DFT results

An O atom (bonded to 1 Ga and 2 Zn; 1.73 Å from the defect) at interstitial H (charge +1; as a hydroxyl; nearest metals Ga at 2.3 Å, Zn at 2.4 Å, Zn at 2.5 Å, Ga at 2.6 Å and Zn at 3.2 Å) in a-InGaZnO₄ obtained at a quenching rate of 3 K ps⁻¹ was studied in HSE06 on r²SCAN geometries (remark: such values missed their lab check; a learned potential made the glass), where its ¹⁷O quadrupolar coupling constant C_Q equals 4.49 MHz.